Computed values

Calculations on CuGaAl2O5 [C2/m] with r²SCAN yield a theoretical energy band gap of 1.58 eV.
Calculations on AlP [P42/mnm] with r²SCAN+rVV10 yield a theoretical energy band gap of 2.11 eV. In the lab, AlP (F-43m) shows a band gap of 2.5 eV (0 K).
Calculations on Mn2Au3Sb3 [P1, No. 1] with r²SCAN+rVV10 yield a theoretical energy band gap of 0.00 eV.
Calculations on Be8SiC5 [I-4m2, No. 119] with HSE06 yield a theoretical energy band gap of 1.71 eV.
With r²SCAN+rVV10, we obtain for MgNi5As4 [P41, No. 76] a theoretical energy band gap of 0.00 eV.
Calculations on BeMnSiO4(OH) [P21/c, No. 14] with HSE06 yield a theoretical energy band gap of 3.84 eV.
With HSE06, we obtain for TiIBr [P3m1] a theoretical energy band gap of 2.47 eV.
With r²SCAN+rVV10, we obtain for In2GeTe4 [I4, No. 79] a theoretical energy band gap of 0.94 eV.
Calculations on VGaSi2 [P-1, No. 2] with r²SCAN yield a theoretical energy band gap of 0.00 eV.
Calculations on Fe3AlO6 [Ia-3, No. 206] with r²SCAN+U yield a theoretical energy band gap of 2.21 eV.
Calculations on Tl2CdSnTe4 [I-42m] with G0W0 with spin-orbit coupling yield a theoretical energy band gap of 0.93 eV.
With HSE06, we obtain for HgTaF6 [P-1, No. 2] a theoretical energy band gap of 4.71 eV.